First-principles data

## cubic Ni3Si (Pm-3m), helium trapped by the nickel vacancy, helium with 8 Ni and 4 Si in its coordination shell
r²SCAN results
remark: not checked against measurements
E_b of interstitial He to the vacancy (no ZPE, E_b > 0 for attraction): 2.97 eV
vacancy trapping energy of interstitial helium with zero-point correction (positive when trapping is favorable): 2.97 eV

## Pd2Si (P-62m), He trapped at a vacancy of Pd, the lowest of the inequivalent Pd sites, He next to 5 Si and 12 Pd
RPBE on rescaled r2SCAN geometries results
remark: not checked against measurements
E_b of interstitial He to the vacancy (no ZPE, E_b > 0 for attraction): 1.29 eV
vacancy trap binding energy for the helium interstitial (attraction positive, r2SCAN ZPVE included): 1.29 eV